Simulation summary

At the r2SCAN+rVV10 level, the etch step (*O)3Si(OSi(CH3)3) + HF(g) + HF(g) → (*O)3SiF + HF(g) + Si(CH3)3(OH)(g) (HF replacing OSi(CH3)3, with a second HF as the proton's relay) on silylated a-SiO2 (OSiMe3: 2.1 nm⁻², OH: 2.1 nm⁻²) (at the Si that starts bonded to O at 1.59, O at 1.61, O at 1.65 and O at 1.65 Å, whose 1.59 Å bond breaks, 1.45 nm² cell) (remark: one patch of a glass that a learned potential made; one site of one small amorphous model) shows a calculated pre-reaction bandgap of the thin slab with surface states of 5.60 eV and a calculated electronic gap of the thin slab model at the TS geometry, counting surface states of 5.79 eV.